CoAl<sub>2</sub> intermetallic (P-3m1)
functional: DFT (PBE)
net magnetization: 0.17 μB per atom

Ti<sub>2</sub>CrS<sub>2</sub>Se<sub>4</sub> (P3m1)
functional: DFT (PBE)
net magnetization: 0.25 μB per atom